Calculated properties

LiAlV4O8 (space group I-4)
functional: r2SCAN+U
highest magnetic moment on any atom: 1.44 μB
μ0M: 0.00 T
ferromagnetic stabilization energy relative to the lowest competing magnetic order: -46 meV per magnetic atom

TaW3Ir4Pt4 (space group C2/m), (10-1) surface
functional: r²SCAN
γ_surf: 2.43 J/m^2

LaTa4O12 (space group Im-3m)
functional: r²SCAN
remark: the magnetic order is undecided
highest magnetic moment on any atom: 0.09 μB
μ0M: 0.05 T
magnitude of the spin polarization at the Fermi level: 74 %
ferromagnetic stabilization energy relative to the lowest competing magnetic order: 3 meV per magnetic atom

CrMnB8 (space group P2/m)
functional: r²SCAN
remark: the magnetic order is undecided
highest magnetic moment on any atom: 0.73 μB
μ0M: 0.13 T
magnitude of the spin polarization at the Fermi level: 10 %
ferromagnetic stabilization energy relative to the lowest competing magnetic order: 0.0 meV per magnetic atom

BiHf17Sn6O48 (space group C2)
functional: HSE06
calculated band gap Eg: 1.90 eV

SrBe2As2 (space group I4/mmm)
functional: the study of doping limits (r2SCAN, against HSE06's band edges)
lowest Fermi level attainable by p-type doping, referenced to the VBM: -0.50 eV
n-type doping limit below the conduction band minimum: 0.39 eV

Zn2SnSiAs4 (space group I-4)
functional: r2SCAN+rVV10
net spin moment: 0.00 μB/atom

Pt4Bi3Sb5(100) slab (space group P1)
functional: RPA, on RPBE's structures
adsorption energy of CO in the random phase approximation: -0.52 eV

Zn5Ni24CrO30 (space group C2/m)
functional: r2SCAN+U
E_form: -1.30 eV/atom

BaV2O5(SeO3) (space group Pnma)
functional: DD-RSH-CAM with spin-orbit coupling
calculated excess of the smallest direct bandgap over the fundamental bandgap at the DD-RSH-CAM level: 0.07 eV

Ag4Mg3TeO8 (space group R-3m)
functional: HSE06
calculated Eg^SOC: 1.68 eV

rutile GeO2 (space group P42/mnm)
functional: r²SCAN
ρ_calc: 6.22 g/cm^3
cohesion energy: 5.00 eV/atom
observed: density 6.239 g/cm³ (tetragonal, 298 K), cohesive energy 340.9 kcal/mol (rutile)